1. In-doped wurtzite Al0.67Sc0.33N with In on 8.33% of cation sites, stress-free, Al28Sc16In4N48 SQS supercell, one configuration: r2SCAN+rVV10 volume per cation 23.81 Å³, c/a axial ratio 1.540, u_avg (wurtzite internal parameter) 0.3932
2. tetragonal P42/nmc Hf0.5Zr0.5O2 co-doped with Nb on 6.25% of cation sites and N on 3.12% of anion sites, stress-free, Hf15Zr15Nb2O62N2 SQS supercell, one configuration: r2SCAN+rVV10 volume per cation 33.35 Å³
3. GaN, layered hexagonal, buckling suppressed by constraint, La dopant on 33.3% of cation sites, stress-free, Ga32La16N48 SQS supercell, one configuration: r2SCAN+rVV10 volume per cation 29.65 Å³, c/a axial ratio 1.493
4. wurtzite Al0.67Sc0.33N in which Be replaces 18.8% of the cations and 6.25% of the N sites are left vacant for charge compensation, stress-free, Al23Sc16Be9N45 SQS supercell, one configuration: r2SCAN+rVV10 volume per cation 22.44 Å³, c/a axial ratio 1.441, u_avg (wurtzite internal parameter) 0.4214
5. Sc-doped wurtzite GaN with Sc on 8.33% of cation sites, stress-free, Ga44Sc4N48 SQS supercell, one configuration: r2SCAN+rVV10 volume per cation 23.08 Å³, c/a axial ratio 1.619, u_avg (wurtzite internal parameter) 0.3784
6. antipolar Pbca polymorph of HfO2 containing 12.5% aluminum in its cation sublattice and 6.25% fluorine in its anion sublattice, stress-free, Hf28Al4O60F4 SQS supercell, one configuration: r2SCAN+rVV10 volume per cation 32.55 Å³
7. polar Pca2₁ Hf0.5Zr0.5O2 with cation-site Y and anion-site F fractions of 6.25% and 3.12% respectively, zero external stress, one special quasi-random Hf15Zr15Y2O62F2 cell, domain-wall-free switching with interchange of the spacer and polar layers: r2SCAN+rVV10 V‡ per cation site 34.02 Å³, theoretical E_gap (at the transition state) 4.75 eV
8. antipolar Pbca ZrO2 with a cation-site Sn fraction of 3.12% and an uncompensated O-site vacancy fraction of 3.12%, stress-free, Zr31SnO62 SQS supercell, one configuration: r2SCAN+rVV10 volume per cation 33.67 Å³